According to PBEsol on HSE06 geometries, interstitial Mo in diamond cubic Si in Fd-3m (charge +1, spin 1/2, about C3v symmetry, nucleus: Si with 4 Si at 2.36 to 2.37 Å, 5.93 Å from the atom with the most spin, mean of 3 alike) (remark: sensitive to the k-mesh; the isotropic part lacks core polarization) has a Fermi-contact hyperfine coupling a for silicon-29 of -4.57 MHz and an anisotropic part b of the silicon-29 hyperfine interaction (where A∥ = a + 2b) of -1.24 MHz.
At the r2SCAN on HSE06 geometries level, a Si antisite on the N site (Si_{N}) in beta-Si3N4 in #176 (charge +2, spin 1/2, on the N site with 3 Si at a mean 1.73 Å, about C1 symmetry, nucleus: Si with 4 N at 1.71 to 1.87 Å, 2.91 Å from the atom with the most spin) (remark: the isotropic part lacks core polarization) shows a Fermi-contact hyperfine coupling a for silicon-29 of -11.2 MHz and an anisotropic part b of the silicon-29 hyperfine interaction (where A∥ = a + 2b) of -1.01 MHz.
At the r2SCAN on HSE06 geometries level, Ir in an interstitial position (Ir_{i}) in alpha-quartz SiO2 in #154 (charge +1, spin 1, about C2 symmetry, nucleus: Si with 4 O at 1.59 to 1.67 Å, 2.87 Å from the atom with the most spin, mean of 2 alike) (remark: the isotropic part lacks core polarization) shows a Fermi-contact hyperfine coupling a for silicon-29 of 1.65 MHz and an anisotropic part b of the silicon-29 hyperfine interaction (where A∥ = a + 2b) of -0.47 MHz.
According to PBEsol on HSE06 geometries, a missing C atom complexed with a N substitutional on C (V_{C}–N_{C}) in 3C-SiC in #216 (3C polytype, charge 0, spin 1/2, about Cs symmetry, nucleus: Si with 4 C at 1.88 to 1.89 Å, 3.05 Å from the atom with the most spin, mean of 2 alike) (remark: the isotropic part lacks core polarization) has a Fermi-contact hyperfine coupling a for silicon-29 of -7.43 MHz and an anisotropic part b of the silicon-29 hyperfine interaction (where A∥ = a + 2b) of -1.51 MHz.
According to PBEsol on HSE06 geometries, Fe on Si's site in Si2N2O in Cmc21 (charge +1, spin 3/2, about C1 symmetry, nucleus: Si with 1 O at 1.61 Å and 3 N at 1.71 to 1.75 Å, 3.04 Å from the atom with the most spin) (remark: the ground state is unsure; the isotropic part lacks core polarization) has a Fermi-contact hyperfine coupling a for silicon-29 of -6.62 MHz and an anisotropic part b of the silicon-29 hyperfine interaction (where A∥ = a + 2b) of -1.00 MHz.